{"formula": "adlayer of tmm on Ru(10-15)", "case": "1.35 nm² cell, tmm: trimethylenemethane", "xc": "rev-vdW-DF2", "work function (0.7 per nm²) [eV]": 4.56, "mean Bader charge per adsorbate (0.7 per nm²) [e]": -0.42, "work function (1.5 per nm²) [eV]": 4.35, "mean Bader charge per adsorbate (1.5 per nm²) [e]": -0.41, "work function (3.0 per nm²) [eV]": 4.15, "mean Bader charge per adsorbate (3.0 per nm²) [e]": -0.47}
{"formula": "gaseous RhH(CO)4", "case": "name: tetracarbonylhydridorhodium", "xc": "B2GP-PLYP-D3(BJ)//ωB97X-D3(BJ)", "remark": "not checked against measurements", "vertical ionization energy [eV]": 9.23, "adiabatic ionization energy [eV]": 8.39, "adiabatic electron affinity (the anion is rearranged) [eV]": 0.47, "anion vertical detachment energy (the anion is rearranged) [eV]": 1.92}
{"formula": "beta-Ga2O3", "case": "chromium atom occupying a gallium lattice site (Cr_Ga), Ga site, CN = 6 (O), d_avg = 2.00 Å, M = 2 μB (q = +1), 3 μB (q = 0)", "xc": "HISS", "mass-weighted displacement ΔQ between the charge states (+1/0) [amu^½ Å]": 1.51, "largest displacement of an atom between the charge states (+1/0) [Å]": 0.12}
{"formula": "gaseous NbOBr3", "case": "name: tribromooxoniobium", "xc": "ωB97M-V without VV10//ωB97X-D3(BJ)", "dipole moment [D]": 1.09}
{"formula": "Si(100)(2×1) with OH–Si–Si–H dimers all oriented the same way in the row, after F replaces 0.8 OH/nm²", "case": "recoil ejection of F from the surface, F atom 0.59 Å below the topmost atom, with 1 F-Si bond to the surface, recoil along the outward surface normal, 1.18 nm² cell, 0 K", "xc": "PBEsol on r2SCAN geometries", "remark": "the same calculation in r2SCAN missed its lab check on differences between elements' cohesive energies", "frozen-atom removal energy (to take neutral F far away with every atom frozen) [eV]": 6.21}
{"formula": "MoSi2", "sg": "I4/mmm", "case": "Sc substituting for Mo at the (110) stacking fault, rigid-body shift (1/4)[1-11]", "xc": "r2SCAN meta-GGA", "remark": "not checked against measurements", "segregation energy (on the site nearest the fault plane, negative if bound) [eV]": -0.514}
{"formula": "m-ZrO2(-111) hydroxylated with 4.5 bridging OH nm⁻²", "case": "bis(ethylcyclopentadienyl)ruthenium adsorbed on a full inhibitor layer of aniline (bound by aniline + OH* → C6H6N* + H2O; 2.3 per nm²), simulation cell cross-section 1.33 nm²", "xc": "r2SCAN+rVV10", "remark": "not checked against measurements", "molecular adsorption energy (negative if bound) [eV]": -1.02}
{"formula": "low quartz (SiO2)", "case": "germanium-nitrogen pair (Ge_Si–N_O), net charge +1, spin quantum number 1, approx. C1 local symmetry", "xc": "r2SCAN on HSE06 geometries", "remark": "such values missed their lab check; not corrected for spin contamination", "zero-field splitting D (spin-spin part only) [MHz]": 50349, "size of the zero-field splitting E (spin-spin part only) [MHz]": 320}
{"formula": "a 3-layer stack of MoSi2N4 in AbBcBbA CaAbAaC AbBcBbA stacking", "case": "sites lettered from the bottom, anions in capitals", "xc": "HSE06 on r2SCAN+rVV10 geometries", "remark": "not checked against measurements", "valence band maximum relative to the vacuum above (at Γ) [eV]": -5.718, "share of the valence band maximum on layer 1 from the bottom [%]": 6, "share of the valence band maximum on layer 2 from the bottom [%]": 88, "share of the valence band maximum on layer 3 from the bottom [%]": 6, "conduction band minimum relative to the vacuum above (at K) [eV]": -3.492, "share of the conduction band minimum on layer 1 from the bottom [%]": 50}
{"formula": "ZnO in the B4 (wurtzite) structure", "case": "(0001) film, εxx = εyy = 0%, lowest unconstrained switching pathway found, 48 f.u. switched", "xc": "HSE06 on r2SCAN+rVV10 geometries", "remark": "not checked against measurements", "switching barrier [meV per formula unit]": 60.4}
{"formula": "NH3 adsorbed on the clean Co(0001) surface", "case": "adsorbed as the whole molecule, 1.19 per square nanometre", "xc": "RPBE", "shortest bond from adsorbate N to surface Co [Å]": 2.15}
{"formula": "bare α-Al2O3(0001)", "case": "O atom (bonded to H and C, and to Al of the surface) of intact adsorbed EtOH, coverage 0.73 per nm²", "xc": "r2SCAN on r2SCAN+rVV10 geometries", "Bader charge of O (ground state) [e]": -1.27, "Bader charge of O (with the core hole, counting its charge) [e]": -0.82, "adsorbate's gain of Bader electrons with the core hole (which overstates the charge transfer)": 0.13}
{"formula": "gaseous Te(vinyl)", "case": "name: vinyltellurium", "xc": "ωB97X-D3(BJ)", "Te-C distance (center to ligand) [Å]": 2.069}
{"formula": "NH3 on TiN(111) capped by 1 ML F in the N lattice sites of the next layer", "case": "adsorbed as the whole molecule, 1.08 per square nanometre", "xc": "r2SCAN+rVV10", "remark": "an idealized termination", "net Bader charge on the adsorbate [e]": 0.03, "work function change on adsorption [eV]": -0.60}
{"formula": "a-InGaZnO (In:Ga:Zn = 1:1:4)", "case": "Zn atom (neighbours O at 1.97, 1.98, 1.99 and 2.01 Å; nearest metal Ga at 2.83 Å; 5.25 Å from the defect) at an O vacancy holding one H (charge 0; as H on metal; the missing O was bonded to 4 Zn; nearest metals Zn at 1.5 Å, Zn at 2.3 Å, Zn at 2.9 Å, Zn at 3.1 Å and Zn at 3.2 Å)", "xc": "r2SCAN meta-GGA", "remark": "a learned potential made the glass; it may ionize in a larger cell; this form is never the stable one in HSE06", "net s spin on the atom (in its PAW sphere) [electrons]": 0.006, "net p spin on the atom (in its PAW sphere) [electrons]": 0.004, "net d spin on the atom (in its PAW sphere) [electrons]": 0.000}
{"formula": "Ni2Si", "sg": "Pnma", "case": "interstitial F, under 1 bar of F2, if no compound forms", "xc": "r2SCAN+rVV10 on rescaled r2SCAN geometries", "remark": "not checked against measurements", "log10 of the solubility in F atoms per host atom (100 °C)": -18.7, "log10 of the solubility in F atoms per host atom (400 °C)": -12.3, "log10 of the solubility in F atoms per host atom (800 °C)": -9.3}
{"formula": "gas-phase dissociative ionization e⁻ + AlH(OEt) → Al(OEt)⁺ + H + 2 e⁻", "xc": "CCSD(T)//ωB97X-D3(BJ)", "remark": "not checked against measurements", "thermochemical threshold energy at 0 K [eV]": 10.08}
{"formula": "amorphous InGaZnO4 of low density (4.75 g/cm³)", "case": "O vacancy (charge +1; the missing O was bonded to 1 In, 1 Ga and 1 Zn; nearest metals In at 1.7 Å, Zn at 1.9 Å, Ga at 2.7 Å, Zn at 2.9 Å and Zn at 3.6 Å)", "xc": "LAK on r2SCAN geometries", "remark": "not checked against measurements; a learned potential made the glass; this form is never the stable one in HSE06", "standard deviation of the whole ESR pattern from In, Ga and H hyperfine splittings [mT]": 210.7, "standard deviation of the whole ESR pattern from In, Ga and H hyperfine splittings (without the nucleus that adds most) [mT]": 15.7, "participation ratio of the spin (as a share of a cell of about 170 atoms)": 0.048}
{"formula": "C dangling bond (backed by three C, a C on a Si site of the top layer) with added H near the interface of SiO2 on the polar faces of 4H-SiC (model 4)", "case": "1.1 Å from the SiO2/4H-SiC(0001) Si-face interface (interface 1), on the 4H-SiC side", "xc": "HISS", "remark": "one site in one model; a lower structure may be missing; the same calculation in HSE06 missed its lab check", "binding energy (positive if bound) relative to a free H atom (charge 0 before and after) [eV]": 4.13, "binding energy (positive if bound) relative to a free H atom (Fermi level at the VBM of 4H-SiC) [eV]": 2.46, "binding energy (positive if bound) relative to a free H atom (Fermi level at mid-gap of 4H-SiC) [eV]": 4.13, "binding energy (positive if bound) relative to a free H atom (Fermi level at the CBM of 4H-SiC) [eV]": 4.13}
{"formula": "Hf-doped rutile TiO2 (3 Hf replacing Ti in 8 formula units)", "case": "one quasi-random cell, stress-free, space group Imm2, the ideal rutile cell's axes a ≤ b, single domain at 0 K and fixed strain", "xc": "r2SCAN+rVV10 with PBEsol's Born charges and ε∞", "remark": "this method missed its lab check; the cell is polar, so this may be a frozen ferroelectric's response; undoped rutile TiO2 comes out much too soft", "permittivity between fields of ±1 MV/cm (along c)": 77.5, "polarization induced by 1 MV/cm (along c) [μC/cm²]": 6.77, "energy density stored at 1 MV/cm (along c) [J/cm³]": 3.38}
{"formula": "β-Si3N4", "sg": "P6_3/m", "case": "boron-germanium pair (B_Si–Ge_Si), charge -1, atom: Ge with 4 N at 1.81 to 1.86 Å, part of the defect", "xc": "HSE06 ΔSCF on r2SCAN geometries", "remark": "such values missed their lab check", "core-level Ge 2p binding-energy shift (relative to Ge on Si's site at charge 0) [eV]": -0.64}
{"formula": "hexagonal GaN", "case": "boron-nitrogen pair (B_Ga–N_i), charge +1, spin 1, about Cs symmetry, nucleus: B with 4 N at 1.60 to 1.65 Å, part of the defect, 1.61 Å from the atom with the most spin", "xc": "DD-PBE0 on HSE06 geometries", "isotropic ¹¹B hyperfine coupling a [MHz]": 16.7, "axial ¹¹B hyperfine coupling b (A∥ = a + 2b) [MHz]": 5.04, "quadrupole coupling eQVzz/h of ¹¹B [MHz]": 1.02, "net spin on the atom (in its Voronoi cell) [electrons]": 0.057}
{"formula": "clean TiSi2(001) with the C54 structure", "case": "reaction Mo(cht)(CO)3 → Mo(cht)(CO)2* + CO* (Mo(cht)(CO)3 = tricarbonyl(cycloheptatriene)molybdenum), simulation cell cross-section 1.57 nm²", "xc": "r2SCAN+rVV10", "remark": "a structure isn't fully relaxed; other bonds change too; the slab has a lower form", "Bader charge of the reacting Ti atom at the transition state [e]": 1.29, "Bader charge of the reacting Mo atom at the transition state [e]": 1.02, "Bader charge of the reacting C atom at the transition state [e]": 0.68}
{"formula": "subsurface interstitial H under the stepped Ir(211) surface", "case": "1.4 H atoms/nm², most stable site 2.15 to 4.3 Å deep", "xc": "rev-vdW-DF2", "largest displacement of a host atom [Å]": 0.07, "strain energy of the host lattice [eV]": 0.15}